{"formula": "RuIrO4", "sg": "Cmmm, #65", "xc": "DFT-PBEsol", "heat of formation [eV/atom]": -1.04}